Simulation summary

crystal, symmetry, case, theory, remark, highest phonon wavenumber at q = 0 (without LO–TO splitting) [1/cm]
ordered W0.5Mo0.5SSe, "P3m1, #156", +2.4% biaxial (0001) strain at constant perpendicular cell length, GFN1-xTB (tight binding), without LO-TO splitting, 406
HfSnO4, "R-3m, #166", -, DFT (PBEsol), without LO-TO splitting, 556